DFT results

trigonal SnHf2S5Se in P3m1, +3% biaxial strain in the (0001) plane, other dimensions held
functional: r2SCAN+D3(BJ)
theoretical VBM–CBM gap: 1.10 eV